PBE+D3 gives the (11-20) surface plane of lanthanum lutetium oxide (LaLuO$_{3}$) in P3m1 (7.5 Å film) an EA of 1.28 eV.
PBE gives the (010) surface of Ni2SiGe in Pmc21 (17.2 Å film) a surface energy of 1.87 J/m^2.